cubic beryllium aluminum oxide [Fd-3m, #227] by DD-r²SCANH -> minimum direct energy gap less the fundamental gap with the dielectric-dependent hybrid DD-r²SCANH 0.00 eV
trigonal SiH2P2O6 [P-3, #147] by DD-r²SCANH -> minimum direct energy gap less the fundamental gap with the dielectric-dependent hybrid DD-r²SCANH 0.18 eV
Sr3Al2O5Cl2 [I4/mmm] by DD-r²SCANH with spin-orbit coupling -> minimum direct energy gap less the fundamental gap with the dielectric-dependent hybrid DD-r²SCANH 0.79 eV
α-sodium hexafluoroarsenate by DD-r²SCANH with spin-orbit coupling -> minimum direct energy gap less the fundamental gap with the dielectric-dependent hybrid DD-r²SCANH 0.06 eV
β-magnesium molybdate [C2/m, #12] by DD-r²SCANH with spin-orbit coupling -> minimum direct energy gap less the fundamental gap with the dielectric-dependent hybrid DD-r²SCANH 0.05 eV
orthorhombic BiBaO2Cl [Cmcm, #63] by DD-r²SCANH with spin-orbit coupling -> minimum direct energy gap less the fundamental gap with the dielectric-dependent hybrid DD-r²SCANH 0.03 eV
Cs3(HF2)2I [Amm2] by DD-r²SCANH with spin-orbit coupling -> minimum direct energy gap less the fundamental gap with the dielectric-dependent hybrid DD-r²SCANH 0.00 eV
trigonal TiGe2N4 [P-3m1, #164] by DD-r²SCANH with spin-orbit coupling -> minimum direct energy gap less the fundamental gap with the dielectric-dependent hybrid DD-r²SCANH 0.88 eV
rhombohedral rubidium hexafluorobismuthate [R-3, #148] by DD-r²SCANH with spin-orbit coupling -> minimum direct energy gap less the fundamental gap with the dielectric-dependent hybrid DD-r²SCANH 0.18 eV